formula	symmetry	method	result
SrLaZn10	Pmmm, #47	r2SCAN	nearest-neighbour Zn–Zn distance 2.61 Å; minimum Sr–Zn interatomic distance 3.12 Å; minimum La–Zn interatomic distance 3.16 Å
Ca2AcNbO6	Pc, #7	r2SCAN	minimum Nb–O interatomic distance 1.98 Å; minimum Ca–O interatomic distance 2.27 Å; minimum Ac–O interatomic distance 2.46 Å